Computed values

Q: What does PET-OMat-S (machine-learned potential) give for BeZn4SSe4 (R3m)?
A: The volume is 21.7 Å3/atom.

Task: estimate the LDA result for Cd3Zn3S5Se (P3m1, no. 156).
Answer: electron band mass 0.11 m_0

Q: What does r2SCAN give for NaMg2InS4 (I-42m, no. 121)?
A: The harmonic average of the effective mass of holes over crystal directions is 0.842 m_0 and the largest normal-mode wavenumber at the simulation cell's Brillouin-zone center is 334.2 cm-1.

Q: What does rVV10 give for PbMgS2 (C2/m, no. 12) (remark: doubtful: it relaxed to a cell whose proportions differ from the given one's by over 8%)?
A: The harmonic average of the effective mass of holes over crystal directions is 0.328 m_0, the modulus of rigidity (Hill average) is 33.00 GPa, the Hill Young's modulus EH is 84.31 GPa, the largest normal-mode wavenumber at the simulation cell's Brillouin-zone center is 258.0 cm-1 and the polycrystalline Poisson's ratio ν (Hill average) is 0.277.

Task: estimate the MACE-MPA-0 (machine-learned potential) result for BaSr2NiSi2O8 (P-3m1, no. 164).
Answer: elastic stiffness constant C44 47.81 GPa, polycrystalline Poisson's ratio ν (Hill average) 0.278, longitudinal wave speed cL in a polycrystal 6.018 km/s, shear sound speed (polycrystalline) 3.336 km/s and Debye temperature from elastic wave velocities 464.7 K

Task: estimate the SCAN result for Mg2YSi2 (P4/mmm, no. 123).
Answer: density of states N(E) averaged over approximately EF ± 0.2 eV 0.316 states/eV per atom

Q: What does PBEsol give for MoRh6Ga (P4/mmm, no. 123)?
A: The elastic stiffness constant C33 is 425.0 GPa, the elastic stiffness constant C44 is 194.1 GPa, the polycrystalline Poisson's ratio ν (Hill average) is 0.280, the longitudinal wave speed cL in a polycrystal is 6.238 km/s, the shear sound speed (polycrystalline) is 3.451 km/s and the Debye temperature from elastic wave velocities is 478.5 K.

Task: estimate the rVV10 result for Zr2SSeTe2 (P3m1, no. 156).
Answer: lowest optical phonon frequency at Γ (imaginary shown as negative) 19.48 cm-1

Q: What does rMGGAC give for K2MgCdSb2 (P-4m2, no. 115)?
A: The calculated min. direct gap is 1.315 eV.

Task: estimate the PBEsol result for Y3Lu5O4 (C2, no. 5).
Answer: density of states N(E) averaged over approximately EF ± 0.4 eV 0.641 states/eV per atom, modulus of rigidity (Hill average) 56.02 GPa, Hill Young's modulus EH 141.2 GPa, polycrystalline Poisson's ratio ν (Hill average) 0.260, longitudinal wave speed cL in a polycrystal 4.361 km/s and shear sound speed (polycrystalline) 2.483 km/s

Q: What does v2-sregTM give for Cr2NiPt5 (I4/mmm)?
A: The density of states N(E) averaged over approximately EF ± 0.4 eV is 1.028 states/eV per atom, the degree of spin polarisation around EF is 38.90 % and the maximum local spin moment is 2.823 μB.

Q: What does HSE06 give for Au2ZnSiS4 (I-42m, no. 121)?
A: The calculated electronic band gap is 1.46 eV.

Task: estimate the r2SCAN result for InGa2Al2As5 (I-4m2, no. 119) (ε_[110] = +1.5%, uniaxial).
Answer: lowest optical phonon frequency at Γ (imaginary shown as negative) 53.76 cm-1

Q: What does PET-OMAD-S+D3(BJ) (machine-learned potential) give for β-PtO2 (Pnnm) (-4.5% uniaxial strain along [001])?
A: The volume is 10.3 Å3/atom.

Task: estimate the PBEsol result for Sr2Pd3 (Immm, no. 71).
Answer: lowest optical phonon frequency at Γ (imaginary shown as negative) 77.36 cm-1

Task: estimate the r2SCAN+SOC result for ScTiP (P4/nmm, no. 129).
Answer: density of states N(E) averaged over approximately EF ± 0.4 eV 0.744 states/eV per atom